Calculated properties

## RhPtCuZn in F-43m, #216
r²SCAN results
reflectivity for light of wavelength 450 nm: 56 %
reflectivity for light of wavelength 550 nm: 57 %
reflectivity for light of wavelength 633 nm: 58 %
reflectivity for light of wavelength 650 nm: 58 %

## Ca<sub>3</sub>AuGe<sub>3</sub> in C2/m, #12
r²SCAN results
5d orbital population per Au atom (occupied states): 9.7
centroid of the occupied Au 5d PDOS (E<sub>F</sub> = 0): -5.04 eV
4s orbital population per Ge atom (occupied states): 1.6
centroid of the occupied Ge 4s PDOS (E<sub>F</sub> = 0): -8.50 eV
4p orbital population per Ge atom (occupied states): 3.6
centroid of the occupied Ge 4p PDOS (E<sub>F</sub> = 0): -2.44 eV